Calculations on a neutral Te vacancy (site 2 of 2) in scandium(III) telluride (C2/m) (30-atom supercell) with hybrid DFT (HSE06) yield a calculated maximum bandgap in the neighbourhood of the Fermi energy of 0.955 eV.